DFT results

Calculations on K19BaO(CN2)8F3 (C2) with r2SCAN+rVV10 yield a bulk modulus of 37 GPa.
With r²SCAN, we obtain for CsBa7Ir12O36(O2) (R3) a bulk modulus of 103 GPa.
Calculations on In3Ni (Cm) with r²SCAN yield a bulk modulus of 72 GPa.
With r²SCAN, we obtain for CuCo3Si4 (R3) a bulk modulus of 221 GPa.
With r2SCAN+rVV10, we obtain for KInS3H3 (R-3) a bulk modulus of 12 GPa.
Calculations on Hg3Nb3Ta12N7 (P-31m) with r²SCAN yield a bulk modulus of 225 GPa.
Calculations on Fe2LaGe2 (I4/mmm) with r²SCAN yield a bulk modulus of 98 GPa.
With r2SCAN+rVV10, we obtain for AlGaTe2 (Cm) a bulk modulus of 23 GPa.
Calculations on Al4Lu (Imma) with r²SCAN yield a bulk modulus of 86 GPa.
With r2SCAN+rVV10, we obtain for orthorhombic palladium diselenide (Pbca) a bulk modulus of 45 GPa.
With r2SCAN+U, we obtain for PrFeGe2O7 (P21/c) a bulk modulus of 140 GPa.
Calculations on Mo3Ni2Na2O12 (C2/c) with r2SCAN+U yield a bulk modulus of 54 GPa.
Calculations on Al2Ni3Si3 (R3m) with r²SCAN yield a bulk modulus of 168 GPa.
Calculations on Pa2ThKO3N3 (C2/m) with r2SCAN+rVV10 yield a bulk modulus of 83 GPa.
Calculations on Ca8Sb5O2I (I422) with r²SCAN yield a bulk modulus of 35 GPa.
Calculations on SnHo2Na2Ge3Te8 (Pm) with r2SCAN+rVV10 yield a bulk modulus of 29 GPa.
Calculations on ZnCuLiSiS4 (I-4) with r²SCAN yield a bulk modulus of 67 GPa.
With DFT-LDA, we obtain for Sc3Y2Si4 (Pnma) a bulk modulus of 102 GPa.
With r2SCAN+U, we obtain for CdIr5NiMgB2 (Cmmm) a bulk modulus of 225 GPa.
With r²SCAN, we obtain for Ni7Ge3 (C2/m) a bulk modulus of 185 GPa.
With r²SCAN, we obtain for Ta4Hf3ScBa8O24 (Pm-3m) a bulk modulus of 177 GPa.
Calculations on WTaBC (Cmcm) with GGA-PBEsol yield a bulk modulus of 349 GPa.
Calculations on CuLaO2 (P6_3/mmc) with r²SCAN yield a bulk modulus of 108 GPa. In the lab, CuLaO2 (delafossite, R-3m) shows a bulk modulus of 154 GPa (powder, 298 K, 3rd-order Birch-Murnaghan fit, high-pressure XRD).
With r²SCAN, we obtain for Nb4PdPt8Au2 (Cm) a bulk modulus of 236 GPa.
With r2SCAN+rVV10, we obtain for Hf5Sc25CsSe32S16 (P2/m) a bulk modulus of 24 GPa.
Calculations on Be3Pt (I4/mmm) with r²SCAN yield a bulk modulus of 180 GPa.
With r2SCAN+rVV10, we obtain for RuTh13SrS13 (P4/mmm) a bulk modulus of 117 GPa.
Calculations on Al7Ni2Mn7 (Pmm2) with r²SCAN yield a bulk modulus of 100 GPa.
Calculations on Zr5CSb3 (Pnma) with r²SCAN yield a bulk modulus of 104 GPa.
With r2SCAN+U, we obtain for MnHgTe3O12 (P2) a bulk modulus of 76 GPa.
With r²SCAN, we obtain for CaMo3S4 (P-1) a bulk modulus of 56 GPa.
Calculations on La10O10TeSe4 (P-3m1) with r²SCAN yield a bulk modulus of 95 GPa.